First-principles data

[SCAN] RuPd2O6 (space group P-31m): electronic density of states near the Fermi level (within about 0.4 eV) = 0.358 states/eV per atom, spin polarization around the Fermi energy = -96.59 %, highest spin magnetic moment among all atomic sites = 1.461 μB
[r²SCAN+D4] trigonal lanthanum indium nitride (La9In3N2) (space group P-3m1), O_N, 1 out of 4: electronic density of states near the Fermi level (within about 0.4 eV) = 0.817 states/eV per atom
[HISS] hexagonal intermetallic ScPdGa (space group P-6m2), V_Pd (q = 0), 36-atom simulation cell: electronic density of states near the Fermi level (within about 0.4 eV) = 0.386 states/eV per atom
[HISS] orthorhombic intermetallic MnCo5Ni4 (space group Pmmm): electronic density of states near the Fermi level (within about 0.4 eV) = 0.304 states/eV per atom, spin polarization around the Fermi energy = -32.72 %, highest spin magnetic moment among all atomic sites = 4.218 μB
[LDA] romarchite (tin monoxide), Tl_Sn, 12.5% Tl-doped: electronic density of states near the Fermi level (within about 0.4 eV) = 0.114 states/eV per atom
[rVV10] rhombohedral Sn2Si4CGe5 (space group R3): electronic density of states near the Fermi level (within about 0.4 eV) = 0.148 states/eV per atom
[mBEEF] HfTaSSe3 (space group P3m1): electronic density of states near the Fermi level (within about 0.4 eV) = 0.344 states/eV per atom
[PBEsol] hexagonal titanium nickel carbide (TiNiC) (space group P-62m), B_C (next to 3 Ni and 6 Ti), 1 out of 9: electronic density of states near the Fermi level (within about 0.4 eV) = 0.608 states/eV per atom
[r²SCAN+rVV10] tetragonal titanium telluride (Ti3Te2) (space group I4/mmm), V_Ti (q = 0) (10-fold site), 45-atom simulation cell: electronic density of states near the Fermi level (within about 0.4 eV) = 0.741 states/eV per atom
[PBEsol] IrCoPt (space group I4mm), Mn substituting for Ir, 1 in 18: electronic density of states near the Fermi level (within about 0.4 eV) = 1.245 states/eV per atom, spin polarization around the Fermi energy = 0.54 %, highest spin magnetic moment among all atomic sites = 2.994 μB
[r²SCAN] tetragonal indium bismuthide (space group P4/nmm), As_In, 1 out of 16 (remark: doubtful: it relaxed to a cell whose proportions differ from the given one's by over 8%): electronic density of states near the Fermi level (within about 0.4 eV) = 0.303 states/eV per atom
[rev-vdW-DF2] hexagonal intermetallic Ru7Ir3 (space group P-6m2), Cu_Ru (site 1 of 4), 14.3% Cu-doped: electronic density of states near the Fermi level (within about 0.4 eV) = 0.909 states/eV per atom
[HSE06] tetragonal zirconium ruthenium germanide (Zr2RuGe2) (space group P4/mbm), Zr_Ru (q = 0), 30-atom simulation cell: electronic density of states near the Fermi level (within about 0.4 eV) = 0.365 states/eV per atom
[vdW-DF3-opt1] monoclinic Ta5C2N3 (space group Cm), V_C (q = 0) (site 1 of 2), 30-atom simulation cell: electronic density of states near the Fermi level (within about 0.4 eV) = 0.414 states/eV per atom
[r²SCAN] tetragonal calcium rhodium nitride (CaRhN) (space group P4/mmm): electronic density of states near the Fermi level (within about 0.4 eV) = 0.379 states/eV per atom
[r²SCAN+D3(BJ)] 1T-niobium disulfide, Au_Nb, 1 out of 9: electronic density of states near the Fermi level (within about 0.4 eV) = 0.473 states/eV per atom